Computed values

r2SCAN meta-GGA run on YNiCuGa2 [I-4m2] finished: ρλ along the worst axis = 9.80 ×10⁻¹⁶ Ω m²
r2SCAN meta-GGA run on Sc6GeS5 [C2/m] finished: ρλ along the worst axis = 14.2 ×10⁻¹⁶ Ω m²
r2SCAN meta-GGA run on CuAu9In2 [P4/mmm] finished: ρλ along the worst axis = 10.7 ×10⁻¹⁶ Ω m²
r2SCAN+rVV10 run on AgAuBi6 [R-3] finished: ρλ along the worst axis = 15.0 ×10⁻¹⁶ Ω m²
r2SCAN meta-GGA run on Ga5Al3 [C2/m] finished: ρλ along the worst axis = 6.61 ×10⁻¹⁶ Ω m²
r2SCAN meta-GGA run on YAgGe [P-62m] finished: ρλ along the worst axis = 241 ×10⁻¹⁶ Ω m²
r2SCAN meta-GGA run on Na6InSn2 [R-3m] finished: ρλ along the worst axis = 43.8 ×10⁻¹⁶ Ω m²
r2SCAN meta-GGA run on PdCuAu [I4mm] finished: ρλ along the worst axis = 11.1 ×10⁻¹⁶ Ω m²
r2SCAN meta-GGA run on La3Rh3Ga [Cmcm] finished: ρλ along the worst axis = 43.0 ×10⁻¹⁶ Ω m²
r2SCAN meta-GGA run on Y3IrAl3SnSi [P-6] finished: ρλ along the worst axis = 39.0 ×10⁻¹⁶ Ω m²
r2SCAN meta-GGA run on La5MgSn3 [P6_3/mcm] finished: ρλ along the worst axis = 63.4 ×10⁻¹⁶ Ω m², spin polarization P of the electric current = 68 %
r2SCAN meta-GGA run on Y5AlSe4 [I4/m] finished: ρλ along the worst axis = 26.8 ×10⁻¹⁶ Ω m²